crystal & space group & theory & net moment [μB per atom] \\
\hline
Th2ZrH6 & P-62m & r2SCAN & 0.00 \\
RbHg2AsBr2 & P-4m2 & r2SCAN & 0.00 \\
YIO4 & Pc & HSE06 & 0.00 \\
Li2HfSe3 & C2/m & r2SCAN & 0.00 \\